Computed values

formula  case  method  remark  result
Ni/Si-terminated NiSi(111) surface dosed with Ni(acac)2 and then Si3H8 during thermal ALD of NiSi  doses: 10 Pa for 2 s then 100 Pa for 10 s, with 5 s purges, acac: acetylacetonate  a mean-field microkinetic model on rev-vdW-DF2 (worse than guessing on published processes)  this model missed its lab check; growth from the precursor alone may be false; the model has no sink for the precursor's carbon, so any that stays limits growth; saturation is unsure, as dense layers rebuild the surface; no growth of NiSi, with solid C favoured; that may be false, as this functional puts deposition too far uphill; not yet steady  net growth per cycle (GPC) of Ni at 300 °C 0.00 atoms/nm²; net growth per cycle (GPC) of Si at 300 °C 0.0056 atoms/nm²
Ni2Si thermal ALD (NiCl2 → SiH3Cl) on Ni-terminated delta-Ni2Si(100) (b < a < c)  doses: 10 Pa for 2 s then 100 Pa for 10 s, with 5 s purges  a mean-field microkinetic model on r²SCAN+rVV10//rev-vdW-DF2 (worse than guessing on published processes)  this model missed its lab check; growth from the precursor alone may be false; some by-products' volatility is assumed; saturation is unsure, as dense layers rebuild the surface; unlimited, CVD-like growth from an endless supply of gas, off the film's composition, with solid NiCl2 favoured; the amount may depend on the film's assumed reach  net growth per cycle (GPC) of Ni at 200 °C 35 atoms/nm²; net growth per cycle (GPC) of Si at 200 °C 70 atoms/nm²; net growth per cycle (GPC) of Ni at 300 °C 56 atoms/nm²; net growth per cycle (GPC) of Si at 300 °C 110 atoms/nm²
thermal NiSi2 ALD with allylcyclopentadienylnickel pulsed before the co-reactant SiH4 on silicon-terminated NiSi2(111)  doses: 10 Pa for 2 s then 100 Pa for 10 s, with 5 s purges  a mean-field microkinetic model on optB88-vdW//rev-vdW-DF2 (worse than guessing on published processes)  this model missed its lab check; growth from the precursor alone may be false; the model has no sink for the precursor's carbon, so any that stays limits growth; self-limited growth, off the film's composition, with solid C favoured  net growth per cycle (GPC) of Ni at 300 °C 2.2 atoms/nm²; net growth per cycle (GPC) of Si at 300 °C 1.1 atoms/nm²